Computed values

We ran r2SCAN molecular dynamics on a primary knock-on silicon atom in Si3N4 (one simulation in a β-Si3N4-type supercell of 182 atoms at 0 K, 39.1 eV transferred to an atom bound to 4 N atoms, driving it away from one of them roughly 3° off that bond's line, 68° off the direction of a bonded atom and 87° off the c direction, along a line passing 1.4 Å from the N atom 4.8 Å further on) and found that its distance of the struck atom from its site (at 37.49 fs) is 4.47 Å, its distance of the struck atom from its site (at 56.47 fs) is 5.02 Å, its distance of the struck atom from its site (at 82.12 fs) is 5.26 Å, its distance of the struck atom from its site (at 124.63 fs) is 5.29 Å and its distance of the struck atom from its site (at 185 fs) is 5.75 Å.
We ran r2SCAN molecular dynamics on a recoiling Si atom in SiGe in F-43m (bonded to 4 Ge, 144-atom cell at 0 K, kicked about 3° off [111], 3° from pointing at a bonded neighbour, on a line that passes 0.1 Å from the Ge atom 2.4 Å ahead, one trajectory after a recoil of 15.7 eV) and found that its distance of the struck atom from its site (at 412.87 fs) is 2.62 Å, its distance of the struck atom from its site (at 621.26 fs) is 0.29 Å and its distance of the struck atom from its site (at 929.3 fs) is 1.57 Å.
When a primary knock-on aluminum atom in AlN in P63mc, hexagonal (B4 (wurtzite) structure, knock-on atom with 4 bonds to N, 192-atom box at 0 K, impulse about 3° from directly away from one first neighbour and 67° from directly towards a first neighbour, at 72° to the c axis, Al atom at forward distance 4.2 Å and lateral offset 1.3 Å, one simulation with 29.7 eV initial kinetic energy) is calculated with r2SCAN molecular dynamics, the distance of the struck atom from its site (at 3.86 fs) is 0.56 Å, the distance of the struck atom from its site (at 5.42 fs) is 0.77 Å, the distance of the struck atom from its site (at 7.02 fs) is 0.99 Å, the distance of the struck atom from its site (at 11.18 fs) is 1.52 Å, the distance of the struck atom from its site (at 16.74 fs) is 2.13 Å and the distance of the struck atom from its site (at 24.63 fs) is 2.79 Å.
When a primary knock-on silicon atom in Si in Fd-3m, cubic (single 11.9 eV recoil along [0.69 1 -0.38] in a 144-atom cell at 0 K, 4-fold Si coordination, launched 54° from the vector to a bonded neighbour, initial line of flight passing 1.2 Å from the Si atom 4.3 Å ahead) is calculated with r2SCAN molecular dynamics, the distance of the struck atom from its site (at 3.75 fs) is 0.34 Å, the distance of the struck atom from its site (at 5.03 fs) is 0.45 Å, the distance of the struck atom from its site (at 7.67 fs) is 0.67 Å, the distance of the struck atom from its site (at 11.87 fs) is 1.00 Å, the distance of the struck atom from its site (at 16.39 fs) is 1.33 Å and the distance of the struck atom from its site (at 24.54 fs) is 1.88 Å.